Simulation summary

Q: What does transition-state theory on rev-vdW-DF2//r2SCAN+rVV10 (no better than guessing on published processes) give for the initial uptake of bis(tert-butylimido)bis(dimethylamido)molybdenum with no inhibitor on bare C54-TiSi<sub>2</sub>(001) vs. a-SiO<sub>2</sub> (4.1 OH/nm²) (precursor pressure at the surface 10 Pa) (remark: this method missed its lab check on sticking probabilities; first steps on ideal surfaces, not a film's selectivity; one patch of a glass that a learned potential made; the slab has a lower form; this approach missed its lab check on selectivity; uptake on SiO2 may be too high; uptake on TiSi2(001) may be too high)?
A: The log10 of the uptake rate on TiSi2(001) over that on SiO2 (150 °C) is 0.0, the log10 of the uptake rate on TiSi2(001) over that on SiO2 (250 °C) is 0.0 and the log10 of the uptake rate on TiSi2(001) over that on SiO2 (350 °C) is 0.0.